Computed values

InAs (F-43m), under a constant hydrostatic pressure of 8 GPa, in tension along [111], other stresses relaxed, stress and strain counted from the hydrostatic state / r²SCAN / d_min(In–As) at peak stress (neighbor pairs of the unstrained lattice): 2.61 Å / length of the longest original In–As bond at the stress maximum: 2.94 Å